Computed values

| crystal | space group | system | theory | remark | E_f [eV] |
|---|---|---|---|---|---|
| InAlAs2 | Ima2 | Al_In (q = 0) defect (site 1 of 2), 32-atom supercell, referenced to the pure elements | r2SCAN+rVV10 | doubtful: it includes the strain energy of another functional's geometry | -0.29 |